{"formula": "Rb2SeBr6", "sg": "Fm-3m", "case": "gap: G0W0", "xc": "the Bethe-Salpeter equation (on r2SCAN's bands)", "binding energy of the lowest singlet exciton by the Bethe-Salpeter equation [eV]": 0.697, "separation of the first bright exciton from the lowest singlet [meV]": 41, "total oscillator strength of the first bright exciton [per nm³]": 1.16, "best-polarised oscillator strength of the first bright exciton [per nm³]": 1.2, "height of the lowest singlet exciton above the lowest triplet [meV]": 494.5}